[PBEsol] ZrTiO4 in I41md, (110) surface, 9.4 Å film: surface energy σ = 0.92 J/m²
[r2SCAN+SOC] In5N3P2 in Cm: density of electronic states g(E) within roughly 0.4 eV on either side of the Fermi level = 0.075 states/eV per atom
[LDA] ZrTeS4 in P2/m (remark: doubtful): average electron effective mass = 0.43 m_0
[rMS-RPBEl] h-TiAl2, Zr on the Ti site, 1 out of 12 (remark: doubtful: it includes the strain energy of another functional's geometry): substitutional energy = -0.16 eV
[LDA] GeBiGaTe4 in C2/m: computed energy band gap = 0.00 eV
[SCAN+rVV10] Na2SnBr4 in Cmmm, Tl on the Sn site, 1 out of 4: net spin magnetic moment per cell = 1 μB, largest single-site spin moment (m_max) = 0.290 μB
[r2SCAN] theta-TaN, K on the Ta site, 1 out of 18: density of electronic states g(E) within roughly 0.4 eV on either side of the Fermi level = 0.247 states/eV per atom
[HSE06] cubic KCuF3, Cl on the F site, doped with 4.17% chlorine (remark: doubtful: the cells may differ in a second way, such as a distortion that only some of them made, so their differences needn't come from the stated change): density of electronic states g(E) within roughly 0.4 eV on either side of the Fermi level = 0.192 states/eV per atom
[PET-OMAD-S (machine-learned potential)] Ga6Al2As7Sb in Cm: enthalpy of formation = -0.30 eV/atom
[PET-MAD-S 1.6 (machine-learned potential)] Au4Ga3Sn3 in P3m1, neutral Au monovacancy (site 4 of 4), 40-atom simulation cell, with respect to the elemental phases: formation energy = 0.88 eV
[PBEsol] MoCo5 in P-62m: density of electronic states g(E) within roughly 0.4 eV on either side of the Fermi level = 1.216 states/eV per atom, spin polarization P close to the Fermi level = -13.89 %, largest single-site spin moment (m_max) = 0.876 μB
[PBEsol] Nb3W4Mo4 (110) in C2/m, 8.9 Å thick layer: work function = 4.48 eV
[r2SCAN+rVV10] LaRuCoB2 (100) in I-4m2, 9.4 Å thick layer: work function = 4.09 eV
[optB88-vdW] Ca3PdNi in P21/m: computed energy band gap = 0.00 eV
[LAK] OsGa2 in Fddd, (001) surface, 8.7 Å film (remark: doubtful: it includes the strain energy of another functional's geometry): surface energy σ = 1.61 J/m²
[PBEsol] Ta2NbV2N5 in P3m1, neutral Nb antisite on the Ta site (site 2 of 2), 40-atom simulation cell, with respect to the elemental phases: formation energy = 0.03 eV